[r2SCAN+rVV10] Zr6CoSi2 (P31m), Zn substituting for Co, 1 in 6: substitution energy = -0.10 eV
[r2SCAN] Zn3Mg3S4Se2 (P3m1): energy of formation = -1.25 eV per atom
[PBEsol] LaAu4AgGa2 (R-3m), Li substituting for Ag, 1 in 4 (remark: doubtful): density of states within about 0.4 eV of the Fermi level = 0.356 states/eV per atom
[PBEsol] Pd7Pt4Rh (P-3m1), Zn_Pd center (site 4 of 4), 14.3% Zn doping: density of states within about 0.4 eV of the Fermi level = 1.371 states/eV per atom
[PBEsol] CuPt2Hf (I4/mmm), (100) surface, 5.9 Å thin film: surface energy = 2.52 J/m²
[HSE06] Al4TaTi (Cmcm): density of states within about 0.4 eV of the Fermi level = 0.339 states/eV per atom
[PBEsol] Al6CuPdBa2 (R-3m), Al_Cu⁰ center, 40-site supercell, all Δμ = 0 relative to the elemental phases (remark: doubtful): defect formation energy = 0.25 eV
[PBEsol] SnMn (P6/mmm), (10-11) surface, 7.4 Å thin film: density of states within about 0.2 eV of the Fermi level = 0.784 states/eV per atom, spin polarisation near the Fermi level = -45.31 %, largest spin moment on one atom = 3.385 μB
[HSE06] SnMnSb2O8 (Cmmm) (remark: not the ground state; doubtful): calculated band gap = 0.32 eV
[r2SCAN] MnFe2PdNi2 (P4mm), (110) surface, 3.7 Å film (remark: doubtful: it includes the strain energy of another functional's geometry): surface energy = 1.98 J/m²
[r2SCAN] Cs5AuP2 (R-3m): hole mass (harmonic mean over directions) = 0.756 m_e, shear modulus (Hill average) = 6.61 GPa, Young's modulus (Hill average) = 17.74 GPa, elastic constant C11 = 31.39 GPa, elastic constant C12 = 16.51 GPa, elastic constant C13 = 6.99 GPa
[SevenNet-0 (machine-learned potential)] In2Ba3O4S2 (I4/mmm): volume = 20.7 Å³ per atom
[PBEsol] wurtzite GaAs (P63mc), Pt_Ga center, 2.78% Pt doping: calculated gap between filled and empty levels = 0.000 eV
[PBEsol] Pt6Ni5Zn (Immm) (remark: without LO-TO splitting): top optical phonon = 246 cm⁻¹
[rev-vdW-DF2] Sc3Ru2Al (P4/mmm), (101) surface, 12.3 Å film: density of states within about 0.2 eV of the Fermi level = 0.695 states/eV per atom
[HSE06] Al4Mo (Cm), Fe_Al center (site 2 of 7), 1 of 24 replaced (remark: doubtful: it includes the strain energy of another functional's geometry): substitution energy = 1.28 eV
[DD-r2SCANH] Lu3ScO6 (R-3): calculated widest gap near the Fermi level = 6.831 eV, calculated gap between filled and empty levels = 6.831 eV
[LDA] Sr2FeMoO6 (I4/m), (100) surface, 8.3 Å film (remark: doubtful): work function = 4.24 eV
[PBEsol] Hf2Si (I4/mcm), Fe_Hf center, 1 of 16 replaced: substitution energy = 2.01 eV
[PET-MAD-S 1.6 (machine-learned potential)] Y2Cu2Ga (C2/c), (010) surface, 5.4 Å film: surface energy = 1.27 J/m²
[PBEsol] VCsO3 (Pbcm), (010) surface, 12.1 Å thin film: surface energy = 0.16 J/m²
[HSE06] ordered Sc0.125In0.125Al0.75N (C2/m): calculated widest gap near the Fermi level = 3.212 eV, calculated gap between filled and empty levels = 3.212 eV
[DD-RSH-CAM] Lu2GeSiO7 (Cm), V_O⁰ center (site 1 of 5), 33 atoms/cell: calculated widest gap near the Fermi level = 6.516 eV, calculated gap between filled and empty levels = 6.516 eV
[HSE06] HgSbP (P3m1), (11-20) surface, 3.8 Å film: ionization potential = 4.93 eV
[HSE06] ZrTl2S3 (P21/m), Sb_Zr center, 1 of 4 replaced: calculated widest gap near the Fermi level = 0.902 eV, calculated gap between filled and empty levels = 0.000 eV
[r2SCAN+SOC] InCu2Mg (Fm-3m), (110) surface, 6.6 Å thin film: work function = 4.36 eV
[r2SCAN+rVV10] PdNi4Cu3 (P2/c), Pt substituting for Pd, 1 in 4: density of states within about 0.4 eV of the Fermi level = 0.866 states/eV per atom, net spin moment of the cell = 11.15 μB, largest spin moment on one atom = 0.726 μB
[PBEsol] K2CuCoH6 (P-3m1) (remark: without LO-TO splitting): top optical phonon = 1716 cm⁻¹
[rev-vdW-DF2] Ir3Al4 (R-3m), neutral Al-on-Ir antisite (11-fold site), 28-atom cell: density of states within about 0.4 eV of the Fermi level = 0.290 states/eV per atom
[PBEsol] RuCu3Ni2Pt2 (I4mm): density of states within about 0.4 eV of the Fermi level = 1.345 states/eV per atom, spin polarisation near the Fermi level = -12.36 %, shear modulus (Hill average) = 86.99 GPa, Young's modulus (Hill average) = 231.3 GPa, highest zone-centre vibration of the computed cell = 261.7 cm⁻¹, largest spin moment on one atom = 0.295 μB
[r2SCAN+SOC] NbSr2N3 (C2/c), (001) surface, 6.2 Å thin film (remark: doubtful: it includes the strain energy of another functional's geometry): surface energy = 0.98 J/m²
[TPSS] Pb7SeTe6 (P-1), neutral Se-on-Te antisite (site 2 of 3), 28-atom cell: calculated widest gap near the Fermi level = 0.741 eV, calculated gap between filled and empty levels = 0.741 eV